Q: What does PET-OMat-S (machine-learned potential) give for trigonal sodium calcium lanthanum bromide NaCaLaBr6 (P3) (-2.25% biaxial (11-20) strain at constant perpendicular cell length)?
A: The E_strained − E_unstrained is 6.816 meV atom⁻¹ and the mean biaxial stress (tension positive) is -1.781 GPa.